{"compound": "aqueous [Cr(C₂H₈N₂)(OH)(H₂O)₃]²⁺ ion", "system": "octahedral, quartet, ligand bound by 2 amine N; ligand, in any protonation state: ethylenediamine", "method": "ωB97M-V/SMD//B3LYP-D4 with no outer waters", "IAO partial charge of Cr [e]": 1.50, "intrinsic atomic orbital charge on the ethylenediamine ligand [e]": 0.55, "average intrinsic atomic orbital (IAO) charge per coordinated water molecule [e]": 0.17, "net IAO charge on coordinated hydroxide [e]": -0.56, "q_IAO(most positive H) [e]": 0.445, "N_α − N_β on Cr": 2.97}